DFT results

Compound & Space group & Functional & Remark & Heat of formation [eV atom⁻¹] \\
\hline
trigonal InGa2AlAs4 & No. 156 & LDA & - & -0.3 \\
trigonal ZnHgS2 & No. 156 & r2SCAN+SOC & - & -0.6 \\
cubic Au7Pt & No. 225 & BEEF-vdW & - & 0.0 \\
rhombohedral Ag8SF6 & No. 148 & r2SCAN+D4 & - & -1.0 \\
trigonal Ta5W4 & No. 164 & HSE06 & - & -0.1 \\
MgLaPt2Al2 & P-3m1 & HSE06 & doubtful: it includes the strain energy of another functional's geometry & -1.1 \\
Ti5V & P-62m & HSE06 & doubtful: it includes the strain energy of another functional's geometry & 0.1 \\
SnSi3 & Cm & LDA & - & 0.1 \\
Zn2SnSe4 & I-42m & SG4 & - & -0.5 \\
BaIrNiGa & R3m & LDA & - & -0.3 \\
rhombohedral SnIn2Se4 & No. 166 & r2SCAN+rVV10 & - & -0.6 \\
orthorhombic Mg2GaGe & No. 38 & HSE06 & doubtful: it includes the strain energy of another functional's geometry & -0.2 \\
AgCuCdSiS4 & I-4 & AM05 & doubtful: it includes the strain energy of another functional's geometry & -0.4 \\
triclinic MoW3S4Se4 & No. 1 & HSE06+D3(BJ) & - & -0.9 \\
trigonal Cs2RbCl3 & No. 164 & HSE06 & - & -2.1 \\
hexagonal Ta2CdC & No. 194 & rev-vdW-DF2 & - & -0.4 \\
hexagonal ScRuGe & No. 189 & HSE06 & doubtful: it includes the strain energy of another functional's geometry & -1.0 \\
CdIn2SiAs3P & Cm & r²SCAN & - & -0.3 \\
hexagonal MoWN2 & No. 187 & PET-OMAD-S (machine-learned potential) & - & -0.2 \\
monoclinic Y6In2GaP3 & No. 12 & LDA & doubtful: it includes the strain energy of another functional's geometry & -1.1 \\
TiMoSSe3 & P3m1 & rVV10 & - & -0.9 \\
rhombohedral KNa2Hg3SbP & No. 160 & r²SCAN & - & -0.1 \\
orthorhombic Na2SiS3 & No. 36 & PBEsol & - & -1.0 \\
Ba2AlIn3Se4Te4 & Pm & r²SCAN & - & -1.1 \\
rhombohedral SrZnO2 & No. 166 & LDA & - & -2.3 \\
SrGeV2O8 & P-3 & r²SCAN & - & -2.6 \\
hexagonal TiNbGaC & No. 186 & LDA & - & -0.7 \\
tetragonal Ta2RhPd & No. 123 & HSE06 & - & -0.5 \\
cubic Ba2YAsO6 & No. 225 & LDA & doubtful: it includes the strain energy of another functional's geometry & -3.0 \\
hexagonal AlSe & No. 194 & PBEsol+D3(BJ) & - & -0.4 \\
tetragonal Zr2AgCu & No. 99 & PBEsol & - & -0.1 \\
Hg2SeTe & P3m1 & r2SCAN+SOC & - & -0.2 \\